Calculated properties

YThP2 (P4/nmm) | r²SCAN | volume 24.2 Å³/atom
BaRuHgGe (P4/nmm) | GGA-PBEsol | volume 25.7 Å³/atom
CsGe2I5 (Cmm2) | vdW-DF-cx | density 4.86 g/cm³ | energy above competing phases 31 meV/atom
Li2PtN2 (P-3m1) | r2SCAN+rVV10 | static permittivity 14.5